Task: estimate the r²SCAN+rVV10 result for a single Ru atom on unsupported pristine single-layer graphene at 4% equibiaxial tensile strain (remark: not checked against measurements; assumes that the spin changes freely).
Answer: through-plane migration barrier across the sheet from the landing site 6.37 eV

Q: What does optB88-vdW//rev-vdW-DF2 give for SiI2OC(CH3)(CHC(CH3)(O)) on the Si-terminated PtSi(011) surface (b < a < c) (remark: the same calculation in rev-vdW-DF2 missed its lab check)?
A: The formation energy against CH4(g), H2O(g), SiH4(g), HI(g) and H2(g) is 0.01 eV.

Q: What does harmonic transition-state theory on r²SCAN+rVV10//rev-vdW-DF2 give for the reaction Cu(CH3)* + H* → Cu* + CH4* on Cu(111) (remark: the same calculation in rev-vdW-DF2 missed its lab check on barriers; the saddle is only one stage's, and another may be higher; DFT didn't follow the whole path)?
A: The log10 of the forward rate constant in site⁻¹ s⁻¹ at 200 °C and unit coverages is 4.8, the log10 of the forward rate constant in site⁻¹ s⁻¹ at 300 °C and unit coverages is 6.3, the log10 of the forward rate constant in site⁻¹ s⁻¹ at 400 °C and unit coverages is 7.3 and the log10 of the reverse rate constant in s⁻¹ at 300 °C, per site at unit coverages is 2.3.

Q: What does DFT-r2SCAN give for a Zn atom (neighbours O at 1.93, 1.94 and 2.11 Å; nearest metal In at 3.00 Å; 1.89 Å from the defect) at an O vacancy (charge +1; the missing O was bonded to 2 In, 1 Ga and 1 Zn; nearest metals Ga at 1.8 Å, Zn at 1.9 Å, In at 2.7 Å, In at 2.7 Å and Zn at 3.3 Å) in amorphous indium gallium zinc oxide with an atomic ratio of In:Ga:Zn = 2:1:2 (remark: a learned potential made the glass; this form is never the stable one in HSE06)?
A: The local s spin magnetization inside the PAW sphere is 0.048 electrons, the p spin population ρ_p inside the atom's PAW sphere is 0.045 electrons and the n_d↑ − n_d↓ in the atom's PAW sphere is 0.003 electrons.

Q: What does PBE0-D3(BJ)//ωB97X-D3(BJ) give for the gas-phase dissociation ZnEtF → ZnEt + F (remark: not checked against measurements)?
A: The BDE at 0 K is 5.31 eV.

Q: What does r²SCAN+rVV10//rev-vdW-DF2 give for SiI adsorbed on Ni/Si-terminated NiSi(111) (remark: the same calculation in rev-vdW-DF2 missed its lab check)?
A: The E_form (ref. SiH4(g), HI(g), H2(g)) is -2.19 eV.

Q: What does rev-vdW-DF2//r²SCAN+rVV10 give for tetrakis(dimethylamido)hafnium adsorbed on a full inhibitor layer of C6H6 (bound by C6H6 → C6H6*; 2.5 per nm²) on bare Ru(0001) (1.57 nm² cell) (remark: not checked against measurements)?
A: The adsorption energy of the intact molecule, negative when bound is -0.70 eV.

Q: What does LAK on r²SCAN geometries give for an O atom (bonded to 2 In and 1 Ga at 1.82 to 2.11 Å) in amorphous InGaZnO4 (a-InGaZnO4) (undefected host, quenched structure no. 7) (remark: such values missed their lab check; a learned potential made the glass)?
A: The oxygen-17 quadrupolar coupling C_Q is 5.38 MHz.

Q: What does ωB97X-D3(BJ) give for gaseous SiEt(NMe2)2 (name: bis(dimethylamido)(ethyl)silicon)?
A: The E_ZPE is 6.337 eV.

Task: estimate the r²SCAN + one-dimensional multiphonon theory with HSE06 coupling result for Ge on Si's site next to a vacancy of N in β-Si3N4 [P63/m] (on the N site with 3 Si neighbours at a mean 1.73 Å, net spin 0 μB at charge +1 and 1 μB at charge 0, in a metastable form at charge +1) (remark: such values missed their lab check badly, and real capture can be far faster).
Answer: direct nonradiative multiphonon hole capture cross section at T = 300 K, initial charge state 0 1.2e-17 cm²

Q: What does r²SCAN-D4//ωB97X-D3(BJ) give for dissociative ionization of gaseous SbOCl into SbO + Cl⁺ + 2 e⁻ by electron impact (remark: not checked against measurements)?
A: The 0 K thermochemical limit for the reaction is 16.51 eV.

Q: What does RPBE//rev-vdW-DF2 give for the reaction AlH(CH3)Cl* → AlH(CH3)* + Cl* on Al/Rh-terminated RhAl(110) (remark: this method puts whole depositions too far uphill; a bond is so stretched that an adsorbate may be little more than its pieces)?
A: The reaction energy with each species adsorbed separately is 0.13 eV.

Task: estimate the a collision-limit estimate on ωB97M(2)//PBE0-D3(BJ) with Lindemann falloff result for the gas-phase reaction CH3C(CH3)O → CH3CO + CH3 (remark: not checked against measurements).
Answer: log10 of the upper-bound rate coefficient in s⁻¹ (300 °C, 100 Pa N2 buffer gas) -13.5

Q: What does RPBE on rev-vdW-DF2 geometries give for one Zr atom on a free-standing trigonal-prismatic (1H) TaS2 monolayer missing one S atom from its upper face (remark: not checked against measurements)?
A: The ΔE‡ for downward passage through the sheet, relative to the landing site on the upper face is 2.08 eV and the crossing barrier from the lower face to the upper face, with the landed adatom as initial state is 1.92 eV.

Task: estimate the spin-polarized r²SCAN+rVV10 on geometries relaxed without spin result for a w-Al0.67Sc0.33N(0001) capacitor (Pt(111) electrodes, shorted, V = 0) (8 cation planes thick, ordered alloy with zigzag chains of the rarer cation, fcc Pt strained to fit the film, abrupt single-domain model, with 1/3 N removed and 1/3 O added for each outermost cation at its top interface, at the bottom electrode) (remark: the same calculation in r2SCAN+rVV10 missed its lab check; includes any change in the interface's bonding).
Answer: Δφ_Bn on switching P from pointing toward the electrode to pointing away from it -0.41 eV

Q: What does r²SCAN + harmonic transition-state theory give for an O dangling bond (backed by one Si) near the interface of SiO2 on Si0.75Ge0.25(001) strained to Si (5.3 Å into the amorphous SiO2 from interface 1, total charge 0, reaction: O-H → bare O + H on a nearby anion) (remark: one path at one site in one model; only H's modes are counted; no tunnelling; not checked against measurements)?
A: The forward kinetic isotope effect, k_H/k_D, at 125 °C is 2.6, the forward kinetic isotope effect, k_H/k_D, at 400 °C is 2.0, the hydrogen/deuterium rate ratio of the back reaction at 125 °C is 2.7 and the hydrogen/deuterium rate ratio of the back reaction at 400 °C is 2.0.